Simulation summary

monoclinic IrI2Cl [C2/m] was studied in r2SCAN+rVV10, where its in-plane electron mass equals 1.1 m0, its density of states effective mass for electrons equals 1.7 m0, its NC (300 K) equals 5.4e+19 per cm³, its ΔE to next CB equals 0.24 eV, its effective mass (holes) equals 2.5 m0 and its in-plane hole effective mass equals 2.2 m0. Within r2SCAN+rVV10, monoclinic C2H6CuISe [P2_1/c] is found to have an in-plane electron mass of 1.5 m0, a density of states effective mass for electrons of 1.3 m0, a NC (300 K) of 3.5e+19 per cm³, a ΔE to next CB of 0.10 eV, an effective mass (holes) of 3.0 m0 and an in-plane hole effective mass of 3.0 m0. AgIrCl6 [C2] was studied in r2SCAN+rVV10, where its in-plane electron mass equals 4.4 m0, its density of states effective mass for electrons equals 8.7 m0, its NC (300 K) equals 6.5e+20 per cm³, its energy difference from the first conduction band to the next with the same spin equals 0.01 eV, its effective mass (holes) equals 3.6 m0 and its in-plane hole effective mass equals 3.1 m0. monoclinic TiSnF6 [P2/c] was studied in r2SCAN+rVV10, where its in-plane electron mass equals 4.1 m0, its density of states effective mass for electrons equals 4.1 m0, its NC (300 K) equals 2.1e+20 per cm³, its ΔE to next CB equals 0.13 eV, its effective mass (holes) equals 2.1 m0 and its in-plane hole effective mass equals 2.2 m0. Within r2SCAN+rVV10, monoclinic C32H28CaO14PbS4 [C2/m] is found to have an in-plane electron mass of 3.6 m0, a density of states effective mass for electrons of 5.3 m0, a NC (300 K) of 3e+20 per cm³, a ΔE to next CB of 0.01 eV, an effective mass (holes) of 22 m0 and an in-plane hole effective mass of 15 m0. Within r2SCAN+U+rVV10, monoclinic Li2Mn(SO4)2·2H2O [P2_1/c] is found to have an in-plane electron mass of 0.62 m0, a density of states effective mass for electrons of 0.61 m0, a NC (300 K) of 1.2e+19 per cm³, an energy difference from the first conduction band to the next with the same spin of 0.23 eV, an effective mass (holes) of 42 m0 and an in-plane hole effective mass of 36 m0. Within r2SCAN+rVV10, monoclinic MgPuBr4 [P2/m] is found to have an in-plane electron mass of 0.44 m0, a density of states effective mass for electrons of 0.42 m0, a NC (300 K) of 6.8e+18 per cm³, an energy difference from the first conduction band to the next with the same spin of 0.40 eV, an energy of the opposite-spin conduction band minimum above the CBM of 0.71 eV and an effective mass (holes) of 10 m0. monoclinic Bi2S3 (bismuth(III) sulfide) [C2/m] was studied in r2SCAN+rVV10, where its in-plane electron mass equals 0.29 m0, its density of states effective mass for electrons equals 0.91 m0, its NC (300 K) equals 2.2e+19 per cm³, its ΔE to next CB equals 0.32 eV, its effective mass (holes) equals 1.5 m0 and its in-plane hole effective mass equals 1.6 m0. monoclinic SrPb2O2Br2 [C2/m] was studied in r2SCAN+rVV10, where its in-plane electron mass equals 0.47 m0, its density of states effective mass for electrons equals 0.86 m0, its NC (300 K) equals 2e+19 per cm³, its ΔE to next CB equals 0.22 eV, its effective mass (holes) equals 4.7 m0 and its in-plane hole effective mass equals 8.7 m0. Within r2SCAN+rVV10, monoclinic Dy(OH)2Br [P2_1/m] is found to have an in-plane electron mass of 1.2 m0, a density of states effective mass for electrons of 1.1 m0, a NC (300 K) of 2.8e+19 per cm³, a ΔE to next CB of 0.71 eV, an effective mass (holes) of 1.5 m0 and an in-plane hole effective mass of 1.1 m0. monoclinic LiAu2F8 [C2/m] was studied in r2SCAN+rVV10, where its in-plane electron mass equals 4.7 m0, its density of states effective mass for electrons equals 5.4 m0, its NC (300 K) equals 3.2e+20 per cm³, its energy difference from the first conduction band to the next with the same spin equals 2.26 eV, its effective mass (holes) equals 5.8 m0 and its in-plane hole effective mass equals 4.3 m0. Within r2SCAN+U+rVV10, monoclinic MnInIBr2 [P2_1/m] is found to have an in-plane electron mass of 0.76 m0, a density of states effective mass for electrons of 2.1 m0, a NC (300 K) of 7.5e+19 per cm³, an energy difference from the first conduction band to the next with the same spin of 0.00 eV, an effective mass (holes) of 1.4 m0 and an in-plane hole effective mass of 1.0 m0.